{"formula": "loss of one F atom from adsorbed SiFCH3 to the Ru(0001) surface, leaving SiCH3* and F*", "xc": "r2SCAN+rVV10//rev-vdW-DF2", "remark": "not checked against measurements", "surface reaction energy ΔE, each adsorbate in its own cell [eV]": 0.43}